First-principles data

At the r²SCAN on HSE06 geometries level, a defect pair of a Hf-for-Al substitution and a Mg-for-Al substitution in theta-aluminum oxide (space group C2/m) (charge -1, spin 1/2, on the Al site with 6 O at a mean 1.93 Å and the Al site with 6 O at a mean 1.93 Å, about C1 symmetry, nucleus: Al with 6 O at 1.80 to 1.98 Å, 3.06 Å from the atom with the most spin) (remark: the isotropic part lacks core polarization) shows a ²⁷Al Fermi contact coupling A_iso of 67.8 MHz and a ²⁷Al dipolar hyperfine coupling b (A∥ = a_iso + 2b) of 1.70 MHz.
According to PBEsol on HSE06 geometries, a Sn-for-Al substitution in wurtzite aluminum nitride (charge 0, spin 1/2, about Cs symmetry, nucleus: Al with 4 N at 1.88 to 1.89 Å, 3.06 Å from the atom with the most spin, mean of 2 alike) (remark: this charge is never the stable one; the isotropic part lacks core polarization) has a ²⁷Al Fermi contact coupling A_iso of -6.03 MHz and a ²⁷Al dipolar hyperfine coupling b (A∥ = a_iso + 2b) of 0.26 MHz.
At the DFT-HSE06 level, Al on Hf's site next to Al on Zr's site in HfZrO4 (space group Pc) (polar orthorhombic phase, Hf and Zr in alternate (001) planes, charge -1, spin 1/2, about C1 symmetry, nucleus: Al with 6 O at 1.85 to 1.99 Å, part of the defect, 1.99 Å from the atom with the most spin) (remark: this charge is never the stable one; the isotropic part lacks core polarization) shows a ²⁷Al Fermi contact coupling A_iso of -22.4 MHz and a ²⁷Al dipolar hyperfine coupling b (A∥ = a_iso + 2b) of 0.88 MHz.
According to PBEsol on HSE06 geometries, Al on In's site next to Ga on In's site in bixbyite In2O3 (space group Ia-3) (charge +1, spin 1/2, on the In site with 6 O at a mean 2.18 Å and the In site with 6 O at a mean 2.19 Å, about C1 symmetry, nucleus: Al with 6 O at 1.91 to 2.05 Å, part of the defect, 1.96 Å from the atom with the most spin) (remark: the isotropic part lacks core polarization) has a ²⁷Al Fermi contact coupling A_iso of -18.2 MHz and a ²⁷Al dipolar hyperfine coupling b (A∥ = a_iso + 2b) of 0.64 MHz.
At the DD-PBE0 on HSE06 geometries level, Al on Si's site next to Y on Hf's site in HfSiO4 (space group I41/amd) (charge -1, spin 1/2, about Cs symmetry, nucleus: Al with 4 O at 1.70 to 1.79 Å, part of the defect, 1.79 Å from the atom with the most spin) (remark: the isotropic part lacks core polarization) shows a ²⁷Al Fermi contact coupling A_iso of -23.1 MHz and a ²⁷Al dipolar hyperfine coupling b (A∥ = a_iso + 2b) of 1.51 MHz.